DFT results

We ran ωB97M-V//ωB97X-D3(BJ) on the gas-phase dissociation GaH3(SMe2) → GaH3 + Me2S (remark: not checked against measurements) and found that its bond dissociation energy (BDE) at 0 K is 0.71 eV. We ran B2GP-PLYP-D3(BJ)//ωB97X-D3(BJ) on the removal of one oxygen atom from an isolated ReO3Cl molecule to leave ReO2Cl (remark: not checked against measurements) and found that its bond dissociation energy (BDE) at 0 K is 6.15 eV. We ran ωB97M-V//ωB97X-D3(BJ) on the gas-phase dissociation SnH3(NMe2) → SnH3 + NMe2 (remark: not checked against measurements) and found that its bond dissociation energy (BDE) at 0 K is 2.51 eV. We ran r2SCAN-D4//ωB97X-D3(BJ) on the IrCl2 + OH dissociation channel of the isolated IrCl2(OH) molecule (remark: not checked against measurements; a ground state's spin is unsure) and found that its bond dissociation energy (BDE) at 0 K is 2.69 eV. When the removal of one iodine atom from an isolated ScI2 molecule to leave ScI is calculated with r2SCAN-D4//ωB97X-D3(BJ) (remark: not checked against measurements; a ground state's spin is unsure), the bond dissociation energy (BDE) at 0 K is 3.53 eV. We ran ωB97M-V//ωB97X-D3(BJ) on the removal of one oxygen atom from an isolated OsO2F molecule to leave OsOF (remark: not checked against measurements) and found that its bond dissociation energy (BDE) at 0 K is 5.78 eV. When the gas-phase dissociation AlMe2(NHMe) → AlMe(NHMe) + CH3 is calculated with B2GP-PLYP-D3(BJ)//ωB97X-D3(BJ) (remark: not checked against measurements), the bond dissociation energy (BDE) at 0 K is 3.48 eV. We ran PBE0-D3(BJ)//ωB97X-D3(BJ) on the removal of one chlorine atom from an isolated GaCl3(CO) molecule to leave GaCl2(CO) (remark: not checked against measurements) and found that its bond dissociation energy (BDE) at 0 K is 4.21 eV. We ran ωB97M-V//ωB97X-D3(BJ) on the gas-phase dissociation TiF4(PMe3) → TiF3(PMe3) + F (remark: not checked against measurements) and found that its bond dissociation energy (BDE) at 0 K is 5.18 eV. When the removal of one iodine atom from an isolated SnH2I2 molecule to leave SnH2I is calculated with B2GP-PLYP-D3(BJ)//ωB97X-D3(BJ) (remark: not checked against measurements), the bond dissociation energy (BDE) at 0 K is 2.68 eV. We ran CCSD(T)//ωB97X-D3(BJ) on homolytic Fe–allyl bond cleavage in gas-phase Fe(allyl) (remark: not checked against measurements; a ground state's spin is unsure) and found that its bond dissociation energy (BDE) at 0 K is 1.33 eV. We ran CCSD(T)//ωB97X-D3(BJ) on the removal of one fluorine atom from an isolated RuFCl3 molecule to leave RuCl3 (remark: not checked against measurements; some of this molecule's thresholds have a large triples correction; a ground state's spin is unsure) and found that its bond dissociation energy (BDE) at 0 K is 3.18 eV. We ran B2GP-PLYP-D3(BJ)//ωB97X-D3(BJ) on the Au + I dissociation channel of the isolated AuI molecule (remark: not checked against measurements; includes a large, rough spin-orbit shift) and found that its bond dissociation energy (BDE) at 0 K is 2.32 eV. When the removal of one iodine atom from an isolated SiBrI2 molecule to leave SiBrI is calculated with r2SCAN-D4//ωB97X-D3(BJ) (remark: not checked against measurements), the bond dissociation energy (BDE) at 0 K is 1.77 eV. When the removal of one fluorine atom from an isolated VOF3 molecule to leave VOF2 is calculated with PBE0-D3(BJ)//ωB97X-D3(BJ) (remark: not checked against measurements), the bond dissociation energy (BDE) at 0 K is 4.82 eV. When the gas-phase dissociation GaH3(OMe2) → GaH2(OMe2) + H is calculated with ωB97M-V//ωB97X-D3(BJ) (remark: not checked against measurements), the bond dissociation energy (BDE) at 0 K is 3.52 eV. When the gas-phase dissociation HfCpBr2 → HfCpBr + Br is calculated with B2GP-PLYP-D3(BJ)//ωB97X-D3(BJ) (remark: not checked against measurements; a ground state's spin is unsure), the bond dissociation energy (BDE) at 0 K is 4.68 eV. When the ZrF4 + C2H4 dissociation channel of the isolated ZrF4(C2H4) molecule is calculated with r2SCAN-D4//ωB97X-D3(BJ) (remark: not checked against measurements), the bond dissociation energy (BDE) at 0 K is 0.33 eV. We ran B2GP-PLYP-D3(BJ)//ωB97X-D3(BJ) on the gas-phase dissociation SiH(OMe) → SiH + OCH3 (remark: not checked against measurements) and found that its bond dissociation energy (BDE) at 0 K is 4.63 eV. When the removal of one chlorine atom from an isolated AlCl2(NSi2H6) molecule to leave AlCl(NSi2H6) is calculated with r2SCAN-D4//ωB97X-D3(BJ) (remark: not checked against measurements), the bond dissociation energy (BDE) at 0 K is 4.94 eV. We ran r2SCAN-D4//ωB97X-D3(BJ) on the gas-phase dissociation RhCp(C2H4) → Rh(C2H4) + Cp (remark: not checked against measurements) and found that its bond dissociation energy (BDE) at 0 K is 3.27 eV. We ran B2GP-PLYP-D3(BJ)//ωB97X-D3(BJ) on the gas-phase dissociation RuH2(PF3)4 → RuH2(PF3)3 + PF3 (remark: not checked against measurements) and found that its bond dissociation energy (BDE) at 0 K is 2.06 eV. We ran CCSD(T)//ωB97X-D3(BJ) on the removal of one oxygen atom from an isolated NiOBr molecule to leave NiBr (remark: not checked against measurements) and found that its bond dissociation energy (BDE) at 0 K is 3.45 eV. When SiH2=NH(g) dissociating to SiHNH(g) and H(g) (parent molecule: silanimine) is calculated with ωB97M-V//ωB97X-D3(BJ) (remark: not checked against measurements), the bond dissociation energy (BDE) at 0 K is 3.41 eV.